Computed values

GaZnTi, (11$\bar{2}$0)-oriented slab, thickness ≈ 8 Å, In substituted for the outermost Ga by DFT-PBEsol => work function 4.6 eV
ScZrTiAl (P4/nmm), (100) surface, 10.4 Å film by r²SCAN+SOC => work function 3.6 eV
InNiPdY(110) slab (F$\bar{4}$3m, no. 216), film 9.3 angstroms in thickness by N12 => work function 3.0 eV
InCuRhZr, (110)-oriented slab, thickness ≈ 9 Å, Au substituted for the outermost Cu by DFT-r2SCAN => work function 4.1 eV
SrRu2GeAs (I4mm), (100) surface, 6.3 Å film by DFT-PBEsol => work function 4.0 eV
Ni$_{2}$Pt$_{2}$CoSi$_{4}$, (11$\bar{2}$0)-oriented slab, thickness ≈ 8 Å, Mo substituted for the outermost Co by N12 => work function 4.6 eV
TiTa$_{2}$O$_{6}$(001) slab (P4$_{2}$/mnm, no. 136), film 13.3 angstroms in thickness by DFT-r2SCAN => work function 3.4 eV
Ta$_{2}$NbV$_{2}$C$_{5}$(110) slab (I4/mmm, no. 139), film 6.5 angstroms in thickness by optB88-vdW => work function 3.8 eV
Sn$_{12}$CuAu$_{6}$(0001) slab (R$\bar{3}$, no. 148), film 7.6 angstroms in thickness by DFT-r2SCAN => work function 4.3 eV
ScMgS$_{2}$(11$\bar{2}$0) slab (R$\bar{3}$m, no. 166), film 10.8 angstroms in thickness by DFT-r2SCAN => work function 3.1 eV
ZnAu$_{5}$Sr(100) slab (I$\bar{4}$m2, no. 119), film 10.7 angstroms in thickness by r²SCAN+SOC => work function 4.5 eV
In$_{4}$AgMg$_{5}$(110) slab (P4/mmm, no. 123), film 9.2 angstroms in thickness by DFT-HSE06 => work function 4.0 eV
Sc2AuGa3 (P3m1), (11-20) surface, 8.6 Å film by DFT-HSE06 => work function 4.3 eV
Nb$_{2}$ZrHfSi$_{2}$(100) slab (I4mm, no. 107), film 5.7 angstroms in thickness by rev-vdW-DF2 => work function 4.2 eV
Al$_{2}$AuZr, (001)-oriented slab, ca. 13 Å thick, in the ordered crystal's own setting by DFT-HSE06 => work function 4.3 eV
GaCoRuZr(110) slab (F$\bar{4}$3m, no. 216), film 6.5 angstroms in thickness by DFT-PBEsol => work function 4.3 eV